DFT results

Ag<sub>2</sub>ZnI<sub>4</sub> in Pmn2<sub>1</sub>, substitutional lithium on the zinc site (Li<sub>Zn</sub>), 1 out of 4 by DFT-PBEsol → substitution energy E<sub>sub</sub> -0.3 eV
Re<sub>3</sub>SnS<sub>4</sub>Te<sub>4</sub> in R3m, substitutional selenium on the sulfur site (Se<sub>S</sub>) (next to 3 Re), 1 out of 16 by vdW-DF2 → near-Fermi-level density of states (DOS, window half-width ≈ 0.4 eV) 0.427 states/eV per atom
ordered Sn<sub>0.25</sub>Ge<sub>0.75</sub> in R-3, (11-20) surface, 10.3 Å thick by HISS (remark: doubtful: it includes the strain energy of another functional's geometry) → surface energy γ 0.8 J/m²
potassium niobate (KNbO3) in #38, rubidium-on-potassium substitution, 1 of 6 replaced by hybrid DFT (HSE06) → calculated widest band gap in the vicinity of the Fermi level 3.477 eV, calculated highest occupied to lowest unoccupied eigenvalue gap 3.477 eV
Co<sub>3</sub>NiGe<sub>8</sub> in C2, neutral germanium self-interstitial (Ge<sub>i</sub>), 36-atom host supercell by hybrid DFT (HSE06) → near-Fermi-level density of states (DOS, window half-width ≈ 0.4 eV) 0.220 states/eV per atom
Cs<sub>2</sub>CdGeS<sub>4</sub> in I-4 by PBEsol+D3(BJ) (remark: doubtful: it includes the strain energy of another functional's geometry) → formation enthalpy -1.0 eV per atom
Mo2RhPt in Pmm2, neutral Mo vacancy (site 2 of 2), 32-atom cell, from the pure elements by PET-OMAD-S (machine-learned potential) → energy of formation 2.4 eV
rock-salt ZnO in Fm-3m, Na substituting for Zn, 1 in 27 by hybrid DFT (HSE06) (remark: doubtful: it includes the strain energy of another functional's geometry) → substitution energy E<sub>sub</sub> 1.8 eV
SnS<sub>2</sub> in R-3m, substitutional hafnium on the tin site (Hf<sub>Sn</sub>) (site 2 of 2), 1 out of 12 by r²SCAN+D3(BJ) → cell parameter a 3.661 Å, c lattice constant 53.59 Å, average distance from the dopant site to its 6 nearest neighbors 2.563 Å, relative change in mean atomic volume 0.042 %
Ba<sub>2</sub>PtCu in R3m by hybrid DFT (HSE06) (remark: doubtful) → mean Fermi speed 4.187 10⁵ m/s
Si<sub>8</sub>C<sub>7</sub>Ge in F-43m, neutral carbon-on-silicon antisite defect (C<sub>Si</sub>) (4-fold site), 64-atom host supercell by mBEEF → calculated highest occupied to lowest unoccupied eigenvalue gap 0.000 eV
RuRh<sub>3</sub> in I4/mmm, neutral rhodium-on-ruthenium antisite defect (Rh<sub>Ru</sub>), 32-atom host supercell by DFT (r2SCAN) → mean outward displacement of first-shell atoms from the defect site 0.012 Å, maximum atomic displacement in the host lattice 0.014 Å
CsNaCdO<sub>2</sub> in C2/c by SevenNet-0 (machine-learned potential) → formation enthalpy -1.2 eV per atom
Ba2PtNi in R3m, (11-20) surface, 6.5 Å film by DFT (LDA) (remark: doubtful: it includes the strain energy of another functional's geometry) → surface energy γ 0.9 J/m²
LaGeI in P-3m1, neutral oxygen interstitial (O<sub>i</sub>), 24-atom host supercell by r²SCAN+rVV10 → near-Fermi-level density of states (DOS, window half-width ≈ 0.4 eV) 0.231 states/eV per atom
Hf3Zr3Co4Si6 in Amm2 by r²SCAN-L → near-Fermi-level density of states (DOS, window half-width ≈ 0.4 eV) 0.735 states/eV per atom
Pd<sub>3</sub>Se in I-4 by DFT (r2SCAN) → calculated bandgap 0.0 eV
Ca<sub>2</sub>SnO<sub>4</sub> in Pbam, substitutional phosphorus on the tin site (P<sub>Sn</sub>), 1 out of 4 by DFT (r2SCAN) → substitution energy E<sub>sub</sub> 2.1 eV
MgNiSn2 in Cmmm, (100) surface, 6.9 Å film by hybrid DFT (HSE06) → work function φ 4.3 eV
Ti10B3C3Si4 in P2/m by hybrid DFT (HSE06) (remark: doubtful: it includes the strain energy of another functional's geometry) → energy of mixing ΔE<sub>mix</sub> (reference states: Ti<sub>5</sub>C<sub>3</sub>Si<sub>2</sub> and Ti<sub>5</sub>B<sub>3</sub>Si<sub>2</sub>, both in space group R-3m) -17.84 meV atom⁻¹
CsRbSn<sub>2</sub>O<sub>3</sub> in R-3m, substitutional nitrogen on the oxygen site (N<sub>O</sub>), 1 out of 12 by DFT (r2SCAN) → cell parameter a 6.169 Å, c lattice constant 16.17 Å, average distance from the dopant site to its 2 nearest neighbors 2.030 Å, relative change in mean atomic volume 1.333 %
Zr<sub>3</sub>CuAl<sub>3</sub>Si<sub>2</sub> in P31m, neutral zirconium-on-copper antisite defect (Zr<sub>Cu</sub>), 54-atom supercell, referenced to the pure elements by r²SCAN+SOC (remark: doubtful: it includes the strain energy of another functional's geometry) → energy of formation 3.5 eV
Li<sub>4</sub>CaSb<sub>2</sub> in R-3m, (10-11) surface, 7.9 Å thick by hybrid DFT (HSE06) → surface energy γ 0.6 J/m²
Ti2Cr2C3N in R-3m, (11-20) surface, 4.4 Å film by HISS → calculated bandgap 0.0 eV
Zr<sub>5</sub>Sn<sub>3</sub>Si in P6<sub>3</sub>/mcm, substitutional gallium on the silicon site (Ga<sub>Si</sub>), 1 out of 4 by hybrid DFT (HSE06) → near-Fermi-level density of states (DOS, window half-width ≈ 0.4 eV) 0.473 states/eV per atom
Cd2HgO3 in R-3m by hybrid DFT (HSE06) → V/N 15 Å3/atom
ScRhAs in Pnma by DFT-PBEsol → near-Fermi-level density of states (DOS, window half-width ≈ 0.4 eV) 0.605 states/eV per atom
ordered HgSn<sub>0.5</sub>Si<sub>0.5</sub>As<sub>2</sub> in I-4, (100) surface, 6.0 Å thick by HISS (remark: doubtful: it includes the strain energy of another functional's geometry) → surface energy γ 0.5 J/m²
Ge7Si9 in Cm, P substituting for Si (site 7 of 9), 3.7% P by DFT (r2SCAN) (remark: doubtful: the k-mesh, or the interpolation on it, may be too coarse) → cell parameter a 12.97 Å, b-axis length 3.937 Å, c lattice constant 13.47 Å
TaMoS2Se2 in Pmc21, neutral S vacancy (next to 1 Mo and 2 Ta), 24-atom cell by r²SCAN+D3(BJ) → near-Fermi-level density of states (DOS, window half-width ≈ 0.4 eV) 0.366 states/eV per atom
Nb<sub>5</sub>Ni in Cmmm by DFT-PBEsol → bulk modulus B<sub>0</sub> 189 GPa
ordered In<sub>0.5</sub>Al<sub>0.5</sub>As<sub>0.25</sub>Sb<sub>0.75</sub> in C2, substitutional zinc on the indium site (Zn<sub>In</sub>), 1 out of 8 by hybrid DFT (HSE06) → calculated widest band gap in the vicinity of the Fermi level 1.050 eV, calculated highest occupied to lowest unoccupied eigenvalue gap 0.000 eV